Calculated properties

Task: estimate the PBEsol result for Cu3AgCl4 (space group I-42m).
Answer: bulk modulus 56 GPa

When CuGaSe2 (chalcopyrite, I-42d) is measured, the bulk modulus is 71 GPa.
Task: estimate the r²SCAN result for CuGaSe<sub>2</sub> (space group P-4m2).
Answer: bulk modulus 71 GPa

Q: What does PBEsol give for LaSb<sub>2</sub>Se<sub>2</sub>Y<sub>3</sub> (space group Pm)?
A: The volume is 27 Å³/atom.

Q: What does HSE06 give for PdY (space group Cmcm) (under uniaxial strain of +1.2% in the [010] direction)?
A: The calculated band gap is 0.0 eV.

Q: What does PBEsol give for CuFeI<sub>4</sub> (space group I-4) (remark: not the ground state)?
A: The energy of formation is -0.3 eV/atom.

Q: What does HSE06 give for CuLa<sub>2</sub>PtZn<sub>4</sub> (space group Amm2)?
A: The calculated band gap is 0.0 eV.

Q: What does r²SCANh give for BrCl<sub>4</sub>IRb<sub>2</sub>Se (space group I4mm) (ε<sub>biax</sub> = -1.2% in the (110) plane)?
A: The calculated band gap is 2.4 eV.

Task: estimate the r²SCAN result for HfSi<sub>6</sub>Ta<sub>2</sub> (space group C222).
Answer: phonon-limited resistivity at 300 K 15 μΩ cm

Task: estimate the HSE06 result for GeLi<sub>2</sub>PbSSe<sub>3</sub> (space group Cm).
Answer: density 4.949 g/cm³, mean distance to the nearest neighbour 2.411 Å, lattice constant a 8.265 Å, lattice constant b 9.583 Å, lattice constant c 6.303 Å and β of the conventional cell 130.9 °

Q: What does PBEsol give for C<sub>2</sub>HfN<sub>2</sub>Ta<sub>3</sub> (space group P3m1)?
A: The shear modulus (Hill average) is 171.8 GPa, the Young's modulus (Hill average) is 433.6 GPa, the elastic constant C11 is 515.8 GPa, the elastic constant C12 is 133.6 GPa, the elastic constant C13 is 211.6 GPa and the elastic constant C33 is 621.8 GPa.

Task: estimate the MACE-MPA-0 (machine-learned potential) result for IIn<sub>2</sub>LaO<sub>4</sub> (space group P4/mmm) (remark: without LO-TO splitting).
Answer: top optical phonon 496 cm-1

Task: estimate the PBEsol result for Al<sub>2</sub>BInP<sub>4</sub> (space group R3m) (at 16 GPa).
Answer: volume 17 Å³/atom

Q: What does PBEsol give for HfN<sub>3</sub>W<sub>2</sub> (space group R32)?
A: The energy of formation is -0.9 eV/atom.

Q: What does LDA give for BiKLi<sub>2</sub> (space group R-3m)?
A: The calculated smallest direct gap is 0.145 eV.

Q: What does MACE-MPA-0 (machine-learned potential) give for AsGaO<sub>3</sub> (space group R3m)?
A: The energy of formation is -1.6 eV/atom.

Q: What does LDA give for HgS<sub>2</sub>Se<sub>2</sub>Zn<sub>3</sub> (space group Pmm2)?
A: The energy of formation is -0.6 eV/atom.

Q: What does r²SCAN give for Ge<sub>3</sub>S<sub>2</sub>Se (space group Immm)?
A: The lowest optical phonon at the zone centre (negative if imaginary) is -141.6 cm⁻¹.

Task: estimate the MACE-MPA-0 (machine-learned potential) result for AlN<sub>4</sub>ScY<sub>2</sub> (space group P2/m).
Answer: shear modulus (Hill average) 106.6 GPa, Young's modulus (Hill average) 266.7 GPa, Poisson's ratio (Hill average) 0.251, longitudinal speed of sound in a polycrystal 7.907 km/s, transverse speed of sound in a polycrystal 4.560 km/s and elastic Debye temperature 651.6 K

Task: estimate the PET-OMat-S+D3(BJ) (machine-learned potential) result for Ac<sub>2</sub>H<sub>4</sub>S (space group R-3m).
Answer: volume 15 Å³/atom

Q: What does LDA give for half-Heusler GeIrTa?
A: The mean electron mass is 0.27 m_e.

Q: What does HLE17 give for Ca3Sc2O6 (space group I4/mmm) (at 6 GPa)?
A: The calculated smallest direct gap is 4.044 eV.

Task: estimate the r²SCAN result for MoSe<sub>8</sub>TiW<sub>2</sub> (space group Pmm2) ([010]–[100] shear strain: +1.5%).
Answer: calculated band gap 0.0 eV

Task: estimate the r²SCAN result for InAl3N2As2 (space group Cm) (remark: without LO-TO splitting).
Answer: top optical phonon 519 cm-1

Q: What does PBEsol give for O<sub>2</sub>Zr (space group P4<sub>2</sub>/nmc) (under uniaxial strain of -2% in the [001] direction)?
A: The energy relative to the unstrained cell is 4.367 meV/atom and the uniaxial stress, positive in tension is -6.509 GPa.

Q: What does PBEsol give for AlCuNbPt (space group F-43m)?
A: The bulk modulus is 195 GPa.

Q: What does r²SCAN give for MgSe<sub>2</sub>Sr (space group R-3m) (ε<sub>biax</sub> = +0.5% in the (0001) plane)?
A: The strain normal to the (0001) plane is -0.339 %.

Q: What does SevenNet-0 (machine-learned potential) give for Ag<sub>4</sub>ScY (space group C2/m) (ε<sub>biax</sub> = +0.5% in the (010) plane)?
A: The volume is 21 Å³/atom.

Q: What does vdW-DF-cx give for GeSi<sub>3</sub> (space group Fm-3m)?
A: The energy of formation is 0.4 eV/atom.

Q: What does PBEsol+DMFT give for CuO<sub>3</sub>Si (space group Pmma) (under uniaxial strain of -3% in the [010] direction) (remark: not the ground state)?
A: The largest lasting moment of a d shell in the paramagnet is 0.851 μB and the largest instantaneous moment of a d shell is 0.934 μB.

Q: What does HSE06 give for BiF<sub>6</sub>Na (space group P312) (remark: without LO-TO splitting)?
A: The top optical phonon is 581 cm-1.

Task: estimate the MACE-MPA-0 (machine-learned potential) result for BaLaNO (space group R3m).
Answer: energy of formation -2.0 eV/atom

Q: What does MACE-MPA-0 (machine-learned potential) give for BaBr<sub>6</sub>Na<sub>2</sub>Sn (space group R3) (remark: without LO-TO splitting)?
A: The top optical phonon is 146 cm-1.